Computed values

V<sub>2</sub>HO (R-3m, #166), NSP calculation
functional: r2SCAN meta-GGA
formation energy per atom: -1.16 eV atom⁻¹

Sr<sub>3</sub>Rh<sub>2</sub>Ge<sub>2</sub> (I4/mmm, #139)
functional: r2SCAN meta-GGA
formation energy per atom: -0.64 eV atom⁻¹

YbCuBi (P6<sub>3</sub>mc, #186)
functional: r2SCAN meta-GGA
formation energy per atom: -0.55 eV atom⁻¹

Sr7Ti9P4O16 (P4/mmm)
functional: r2SCAN meta-GGA
formation energy per atom: -2.87 eV atom⁻¹

CrNb4Te4 (I4/m)
functional: r2SCAN meta-GGA
formation energy per atom: -0.39 eV atom⁻¹

Li3Be2I7 (C2/m)
functional: r2SCAN meta-GGA
formation energy per atom: -0.97 eV atom⁻¹

LiAuF<sub>6</sub> (lithium hexafluoroaurate) (R-3, #148)
functional: r2SCAN meta-GGA
formation energy per atom: -1.64 eV atom⁻¹

NiGeSe (Pca2<sub>1</sub>, #29)
functional: r2SCAN+rVV10
formation energy per atom: -0.33 eV atom⁻¹

CsBa<sub>2</sub>SnS<sub>4</sub>Cl (I4/mcm, #140)
functional: r2SCAN+rVV10
formation energy per atom: -1.86 eV atom⁻¹

pyrochlore holmium pyrogermanate
functional: r2SCAN meta-GGA
formation energy per atom: -2.89 eV atom⁻¹

LiReO<sub>4</sub> (lithium perrhenate) (Fd-3m, #227)
functional: r2SCAN meta-GGA
formation energy per atom: -1.95 eV atom⁻¹
experiment: LiReO4 (phase not stated): formation enthalpy -1060.4 kJ/mol (298.15 K)

W<sub>3</sub>Be<sub>2</sub>B<sub>2</sub> (Imm2, #44)
functional: r2SCAN meta-GGA
formation energy per atom: -0.34 eV atom⁻¹